- monoclinic HfO2 (P21/c), Sn on Hf's site next to interstitial H, net spin 0 μB at charge -1 and 1 μB at charge -2, in a metastable form at charge -2: DFT (r2SCAN) (remark: one charge is never the lowest (negative U); the pair isn't bound at some charges; the host also self-traps holes; such energies were too low in their lab check) vertical emission energy if radiative (hole capture at charge -2) 3.24 eV